DFT results

C2H10CdCl4N2 (P21/c, no. 14)
functional: HSE
computed Eg: 4.74 eV

Ca1 In2 Te4 U1 (P2/m, no. 10)
functional: r²SCAN+rVV10
computed Eg: 0.00 eV